Simulation summary

According to r²SCAN, GaTlF6 (R-3, #148) has an E_f of -2.4 eV per atom.
At the HSE06+D3 level, Al2SeS2 (P3m1, #156) shows an E_f of -1.1 eV per atom.